crystal & symmetry & case & theory & remark & result \\
\hline
tetragonal AgCu₂MnSe₄ & I4̄2m, tetragonal & sulfur dopant on a selenium site (S_Se), doped with 6.25% sulfur & HSE06 & - & net spin moment of the cell 8.008 μB; largest spin moment on one atom 3.727 μB \\
CrPt6Sb & P4/mmm & neutral Sb vacancy, 32-atom cell & HSE06 & doubtful & net spin moment of the cell 16.75 μB \\
B-type Sc2O3 & C2/m & V substituting for Sc (site 3 of 3), 1 in 12 & PBEsol & - & net spin moment of the cell 2 μB \\
monoclinic Na₅PuO₆ & C2/m, monoclinic & sulfur dopant on an oxygen site (S_O) (site 1 of 2), 1 out of 18 & rVV10+U & - & net spin moment of the cell 3 μB; largest spin moment on one atom 1.606 μB \\
YSc6InN8 & C2/m & C substituting for N (next to 4 Sc and 2 Y), 1 in 16 & r²SCAN & - & net spin moment of the cell 1 μB; largest spin moment on one atom 0.574 μB \\
orthorhombic HPbOI & Pnma, orthorhombic & antimony dopant on a lead site (Sb_Pb), doped with 25% antimony & SCAN & - & net spin moment of the cell 1 μB; largest spin moment on one atom 0.358 μB \\
trigonal Na₂SrO₂ & P3̄m1, trigonal & lanthanum dopant on a strontium site (La_Sr), 1 out of 6 & WC & doubtful & net spin moment of the cell 0.015 μB; largest spin moment on one atom 0.001 μB \\
2H β-gallium selenide & - & beryllium dopant on a gallium site (Be_Ga), doped with 6.25% beryllium & PBEsol+D3(BJ) & doubtful & net spin moment of the cell 0.175 μB; largest spin moment on one atom 0.011 μB \\
tetragonal NpCuPO & P4/nmm, tetragonal & neutral neptunium-site vacancy (V_Np), 32 atoms per supercell & HSE06 & - & net spin moment of the cell 19.07 μB; largest spin moment on one atom 2.564 μB \\
monoclinic Ga₄VO₈ & C2/m, monoclinic & tin dopant on a gallium site (Sn_Ga) (4-fold site), 1 out of 8 & LDA & - & net spin moment of the cell 2.945 μB; largest spin moment on one atom 1.326 μB \\
B2 PdIn & - & chromium dopant on a palladium site (Cr_Pd), 1 out of 16 & r²SCAN & doubtful & net spin moment of the cell 3.615 μB \\
MoBiF6 & R-3 & Sb substituting for Bi, 1 in 4 & AM05 & - & net spin moment of the cell 12 μB; largest spin moment on one atom 2.538 μB \\
monoclinic Ni₅O₈ & C2/m, monoclinic & neutral nickel-site vacancy (V_Ni) (site 1 of 3), 26 atoms per supercell & r²SCAN & not the ground state & net spin moment of the cell 7.997 μB; largest spin moment on one atom 1.486 μB \\
LiNbO3-type zinc metatitanate & - & magnesium dopant on a titanium site (Mg_Ti), doped with 25% magnesium & PBEsol+SOC & - & net spin moment of the cell 1.997 μB; largest spin moment on one atom 0.330 μB; largest orbital moment on one atom, in size 0.009 μB \\
monoclinic ordered Ga₀.₂Al₀.₈N & Cm, monoclinic & neutral gallium-site vacancy (V_Ga), 50 atoms per supercell & LDA & - & net spin moment of the cell 3 μB; largest spin moment on one atom 0.418 μB \\
monoclinic CsSiTe₃ & Cc, monoclinic & bismuth dopant on a tellurium site (Bi_Te) (site 2 of 6), 1 out of 24 & PBEsol+D3 & - & net spin moment of the cell 1 μB; largest spin moment on one atom 0.578 μB \\